First-principles data

DFT-PBEsol run on monoclinic RbNaH2O2 (Pm, No. 6) finished: unit cell dimension a = 4.214 Å, unit-cell edge length b = 4.014 Å, unit-cell parameter c = 5.913 Å, density = 2.514 g/cm3, average nearest-neighbor distance = 1.484 Å, ∠(a, c) of the conventional cell = 109.8 deg
PBE+D3(BJ) run on monoclinic zirconium tin sulfide ZrSnS4 (P2/m, No. 10) finished: unit cell dimension a = 5.741 Å, unit-cell edge length b = 3.640 Å, unit-cell parameter c = 6.403 Å, density = 4.199 g/cm3, average nearest-neighbor distance = 2.557 Å, ∠(a, c) of the conventional cell = 91.96 deg